{"formula": "Ti₃Cu₂In₃ intermetallic", "sg": "P6̄2m, no. 189", "xc": "DFT-HSE06", "theoretical band gap [eV]": 0.0}
{"formula": "SrLa₂ intermetallic", "sg": "P3̄m1, no. 164", "case": "(101̄0) surface, film 16.4 angstroms in thickness", "xc": "DFT-HSE06", "theoretical band gap [eV]": 0.0}
{"formula": "W₃Cr₂ intermetallic", "sg": "P4/mmm, no. 123", "case": "(110) surface, film 4.3 angstroms in thickness", "xc": "DFT-HSE06", "theoretical band gap [eV]": 0.0}
{"formula": "AsBiNa₆", "sg": "P6̄m2, no. 187", "case": "(112̄0) surface, film 10.5 angstroms in thickness", "xc": "DFT-HSE06", "theoretical band gap [eV]": 0.5}
{"formula": "potassium vanadium selenide (KVSe₂)", "sg": "P6₃/mmc, no. 194", "case": "(112̄0) surface, film 3.5 angstroms in thickness", "xc": "DFT-HSE06", "remark": "doubtful: the cells may differ in a second way, such as a distortion that only some of them made, so their differences needn't come from the stated change", "theoretical band gap [eV]": 1.6}
{"formula": "SrSbO2Cl", "sg": "P21/m", "case": "(010) surface, 8.3 Å film", "xc": "DFT-PBEsol", "theoretical band gap [eV]": 3.1}
{"formula": "Cd₂MgSTe₂", "sg": "Cm, no. 8", "case": "(010) surface, film 11.0 angstroms in thickness", "xc": "DFT-HSE06", "theoretical band gap [eV]": 2.6}
{"formula": "scandium gold germanide (Sc₄Au₃Ge)", "sg": "R3̄m, no. 166", "case": "(101̄0) surface, film 4.1 angstroms in thickness", "xc": "DFT-HSE06", "theoretical band gap [eV]": 0.0}
{"formula": "Cs₃Se₂Te₂", "sg": "P1̄, no. 2", "case": "(110) surface, film 13.1 angstroms in thickness", "xc": "vdW-DF3-opt1", "theoretical band gap [eV]": 0.0}
{"formula": "lanthanum scandium phosphide (LaScP₂)", "case": "thin (112̄0)-oriented layer, thickness: approx. 12 Å, indexing: ordered cell, substitution: Y for outermost La", "xc": "DFT-HSE06", "theoretical band gap [eV]": 0.0}
{"formula": "Al2B4As3PSb2", "sg": "Cm", "xc": "DFT-HSE06", "theoretical band gap [eV]": 1.1}
{"formula": "Ti₄Al intermetallic", "sg": "Imma, no. 74", "case": "(100) surface, film 6.6 angstroms in thickness", "xc": "r2SCAN+D3(BJ)", "theoretical band gap [eV]": 0.0}